Calculated properties

HSE06 run on Sr3Fe2O5 (Immm), at 6 GPa (remark: doubtful) finished: calculated band gap = 0.96 eV
PBEsol run on hafnium palladium telluride (HfPd₂Te₆) (R3̄) finished: formation energy = -0.39 eV per atom
r²SCAN run on zirconium tin oxide (ZrSnO₄) (Cmmm), at a pressure of 2 GPa finished: calculated band gap = 2.90 eV
r2SCAN+D3(BJ) run on ordered Cs₁.₅Rb₀.₅Te (P4̄m2), (001) in-plane biaxial strain of +1.5% finished: volume = 57.6 Å³ per atom
WC run on lanthanum yttrium tantalum oxide (LaY₄Ta₂O₁₂) (Cm) (remark: doubtful: a missing or small moment may come from starting with too little spin, or none) finished: calculated band gap = 0.00 eV
LDA (VWN)+SOC run on Lu3Zr2N4 (P-3m1), on the lattice of Y3Zr2N4 finished: calculated band gap = 0.00 eV
PBEsol run on NbRu2Pt (P4/mmm) (remark: without LO-TO splitting) finished: highest zone-center phonon = 207 cm⁻¹
r²SCAN run on Ti-Rh compound TiRh₂ (Cmmm), (001) in-plane biaxial strain of -0.5% finished: volume = 14.2 Å³ per atom
r2SCAN+D3(BJ) run on GeInSbSe (P3m1) finished: lowest optical phonon at the zone centre (negative if imaginary) = 41.27 cm⁻¹
SevenNet-0 (machine-learned potential) run on CaAu2P4 (I4/mmm) (remark: doubtful: it relaxed to a cell whose proportions differ from the given one's by over 8%) finished: elastic constant C11 = 83.69 GPa, elastic constant C12 = 67.40 GPa, elastic constant C13 = 59.47 GPa, elastic constant C33 = 124.0 GPa, elastic constant C44 = 6.85 GPa
HSE06 run on copper platinum fluoride (CuPtF₆) (R3̄), +1% uniaxial strain parallel to [0001] finished: largest spin moment on one atom = 0.873 μB
r²SCAN run on Rh-Ni-Al compound Rh₂NiAl (P4/mmm) finished: volume = 12.7 Å³ per atom
HSE06 run on ordered Cd₀.₂₅Hg₀.₂₅Zn₀.₅Se (P4̄2m) finished: density = 6.056 g/cm³, mean distance to the nearest neighbour = 2.529 Å, lattice constant a = 5.901 Å, lattice constant c = 5.981 Å, mean distance from the Se site to its 4 nearest neighbours = 2.569 Å
TASK run on BaSnS2 (P21/m) finished: calculated smallest direct gap = 1.486 eV; vs experimental value: BaSnS2 (monoclinic, P21/c): band gap 2.4 eV
r²SCAN run on cesium rubidium telluride (CsRbTe) (F4̄3m) finished: volume = 56.5 Å³ per atom
PBEsol run on Na₂Ga₂OSe₃ (C2), +1% [010] uniaxial strain, lateral dimensions fixed finished: static dielectric constant = 11.6